Computed values

MACE-MPA-0 (machine-learned potential) run on Bi1 O2 S4 Sb3 (space group Cm, No. 8) finished: largest normal-mode wavenumber at the simulation cell's Brillouin-zone center = 501.9 cm⁻¹
MACE-MPA-0+D3(BJ) (machine-learned potential) run on calcium silver phosphide CaAgP (space group P-62m, No. 189) finished: largest normal-mode wavenumber at the simulation cell's Brillouin-zone center = 265.5 cm⁻¹
PET-OMat-S (machine-learned potential) run on VW3Ir4 (space group Imm2) finished: largest normal-mode wavenumber at the simulation cell's Brillouin-zone center = 236.6 cm⁻¹
PET-MAD-S 1.6 (machine-learned potential) run on As1 Ca1 Cd1 N1 Zn1 (space group P21/m, No. 11) finished: largest normal-mode wavenumber at the simulation cell's Brillouin-zone center = 602.6 cm⁻¹